Computed values

orthorhombic SrLiSb (Pnma) was studied in r²SCAN+rVV10, where its formation energy equals -1.1 eV/atom. orthorhombic SnCu2Cs2Se4 (Ibam) was studied in hybrid DFT (HSE06), where its formation energy equals -0.8 eV/atom. Within r²SCAN+rVV10, monoclinic (NO)F·3HF (Cc) is found to have a formation energy of -1.3 eV/atom. Within DFT (r2SCAN), W2Ir2InGa (P-4m2) is found to have a formation energy of -0.1 eV/atom. Within DFT-PBEsol, Ni3H2Se (P4/nmm) is found to have a formation energy of -0.2 eV/atom. Within DFT (r2SCAN), tetragonal Ga2InZn (P42/mnm) is found to have a formation energy of 0.2 eV/atom. Within r²SCAN+rVV10, TlSn2Br5 (Pna21) is found to have a formation energy of -0.9 eV/atom. Tl2Pb4Mg3Ge4S16 (I-42d) was studied in hybrid DFT (HSE06), where its formation energy equals -0.7 eV/atom. hexagonal Ge2WN4 (P63/mmc) was studied in DFT (r2SCAN), where its formation energy equals -0.4 eV/atom. HfTiB4 (P6/mmm) was studied in DFT (r2SCAN), where its formation energy equals -1.1 eV/atom. tetragonal ZnSi7As2 (I-4m2) was studied in r²SCAN+rVV10, where its formation energy equals -0.1 eV/atom. CuTe2 (Pa-3) was studied in rev-vdW-DF2, where its formation energy equals 0.0 eV/atom.